crystal  functional  Br-Si bond length in the transition state (breaking bond) [Å]  absolute value of the transition-state imaginary frequency, frozen slab [cm⁻¹]  net Bader charge on the adsorbate in the activated complex [e]  zero-point energy correction to the forward activation energy [eV]
dissociation of SiBrI3* into SiI3* and Br* on Si-terminated hexagonal MoSi2(10-11)  rev-vdW-DF2  2.42  63  -0.20  -0.02